With PBEsol, we obtain for Se replacing Bi in CsNa₂Bi (P-3m1) (on 1 of 8 sublattice sites) a density of states within about 0.4 eV of the Fermi level of 0.183 states/eV per atom.
Calculations on a neutral Pd vacancy (next to 12 Pd) in Pd3Ni (P4/mmm) (32-atom cell, Pd-rich) with r2SCAN yield a formation energy of 1.5 eV.
With HSE06, we obtain for a neutral Pd antisite on the Y site in Y₃PdIn₂Al₃ (P31m) (27-atom cell, chemical potentials of the pure elements) (remark: doubtful: it includes the strain energy of another functional's geometry) a formation energy of 1.9 eV.
Calculations on the (100) face of Ag₈As (I4/mmm) (8.7-Å-thick slab) with r2SCAN yield a theoretical band gap of 0.0 eV.
With PET-OMat-S (machine-learned potential), we obtain for Ru₃Ni₂Al₅ (P2/m) a formation energy of -0.7 eV/atom.
Calculations on Nb replacing Zr (next to 6 P) in Zr₄P₃S (R-3m) (on 1 of 16 sublattice sites) with HSE06 (remark: doubtful: the cells may differ in a second way, such as a distortion that only some of them made, so their differences needn't come from the stated change) yield a density of states within about 0.4 eV of the Fermi level of 0.317 states/eV per atom.
Calculations on a neutral Mo vacancy in Ta3W4Mo (R3) (32-atom cell, from the pure elements) with PET-OMat-S (machine-learned potential) yield a formation energy of 3.3 eV.
Calculations on a film with its surfaces parallel to the (11-20) planes of CoCu₂Al (t ≈ 8 Å, outermost Al atoms replaced with In) with r2SCAN yield a density of states within about 0.2 eV of the Fermi level of 0.502 states/eV per atom, a spin polarisation near the Fermi level of -36.72 % and a largest spin moment on one atom of 1.816 μB.
With r2SCAN+rVV10, we obtain for the (100) face of NiSiSe (Pca2₁) (8.5-Å-thick slab) an ionization potential of 4.8 eV.
With r2SCAN+rVV10, we obtain for the (11-20) face of CsInVCl₆ (P312) (6.5-Å-thick slab) (remark: not the ground state) an ionization potential of 5.0 eV.
With TM, we obtain for TaNb₂W₂Mo (Amm2) a density of states within about 0.4 eV of the Fermi level of 0.727 states/eV per atom.
Calculations on the (110) surface of RuPdP (F-43m) (5.9 Å film) with HSE06 yield a theoretical band gap of 0.0 eV.